Computed values

amorphous In-Ga-Zn-O (In:Ga:Zn = 5:1:3), O atom (bonded to 2 In and 1 Ga; 3.61 Å from the defect) at an O vacancy holding one H (charge -1; as H on metal; the missing O was bonded to 1 Ga and 2 Zn; nearest metals Zn at 2.0 Å, Zn at 2.0 Å, Ga at 2.1 Å, In at 2.6 Å and Ga at 3.3 Å) by LAK on r2SCAN geometries (remark: such values missed their lab check; a learned potential made the glass; metals trap two of the electrons, and in HSE06 such forms are almost never as stable as charge +1) => ¹⁷O quadrupole coupling C_Q (eQV_zz/h) 3.73 MHz
gas-phase dissociative electron attachment e⁻ + Zn(OEt)2 → Zn(OEt)⁻ + OEt by ωB97M-V//ωB97X-D3(BJ) (remark: not checked against measurements; a structure keeps a stray imaginary mode) => Eth (thermochemical, 0 K) 1.80 eV
isolated neutral Ar–In diatomic system, state: lowest found, energy reference: free atoms by scalar-relativistic ωB97M-V (remark: not checked against measurements) => E_int at R = 3.25 Å 0.012 eV
orthorhombic PtSi (Pnma), freestanding 1.19 nm (001) film, 16-atomic-layer slab, both surfaces Si-terminated, unrelaxed spacing of 0.66 Å to the subsurface Pt layer, T = 300 K, transport along [010] by PBEsol + non-self-consistent spin-orbit coupling on rescaled r2SCAN geometries (remark: not checked against measurements) => Sharvin conductance per unit width 7.12 G₀/nm, Sharvin conductance per unit area 0.465 ×10¹⁵ S/m², ballistic conductance per area normalized to the bulk value 1.14, σ/σ_bulk in the constant relaxation time approximation with τ = τ_bulk 0.996
6-atom Al cluster on Ru(0001), with a full layer of H in fcc hollows, unreacted with the surface by RPBE (remark: the same calculation in r2SCAN+rVV10 missed its lab check; a larger cell may hold a lower, longer shape; rests on an intact structure that is metastable against reacting with the surface) => energy of the heaped or upright form less the flat-lying form 0.00 eV
cubic Al (Fm-3m), exchange of a solute Pt atom with a neighboring Al vacancy, jump distance 2.83 Å, fractional displacement (0, 0.5, 0.5) by LAK + a wind-force scattering model (remark: the same calculation in r2SCAN missed its lab check) => electromigration wind-force coefficient K, Z*_wind × ρ, with j parallel to the jump vector (negative = force in the direction of electron flow) -375 uOhm cm
gas-phase electron-impact dissociative ionization SeOF + e⁻ → F⁺ + SeO + 2e⁻ by r2SCAN-D4//ωB97X-D3(BJ) (remark: not checked against measurements) => Eth (thermochemical, 0 K) 20.97 eV
monoclinic As2Se3 (P21/c), Ru on As's site, on the 4e site with 3 Se neighbours at a mean 2.42 Å by r2SCAN+rVV10 (remark: this charge state isn't settled) => shortest Ru–Se bond length, q = -3 2.46 Å, off-center displacement of Ru (charge state -3) 0.28 Å